DFT results

r2SCAN gives an O atom (bonded to 3 In; 3.14 Å from the defect) at an O vacancy (charge +2; the missing O was bonded to 2 In, 1 Ga and 1 Zn; nearest metals Ga at 2.1 Å, In at 2.2 Å, In at 2.7 Å, Zn at 2.9 Å and Ga at 3.1 Å) in reduced-density amorphous InGaZnO4 (ρ = 4.75 g cm⁻³) (remark: such values missed their lab check; a learned potential made the glass; includes a lasting rearrangement of the glass) a nuclear quadrupole coupling constant C_Q of ¹⁷O of 5.58 MHz and an asymmetry parameter η of the electric field gradient tensor of 0.87.